DFT results

Fe2P-type GePt$_{2}$ [P$\bar{6}$2m, hexagonal]
functional: HISS+SOC
atomic volume: 15.1 Å^3/atom

BaGe$_{2}$Mg$_{2}$Zn$_{2}$ [R$\bar{3}$m, rhombohedral], $\mathrm{Si_{Ge}}$, 1 out of 8
functional: PBEsol
energy of substitution: 0.33 eV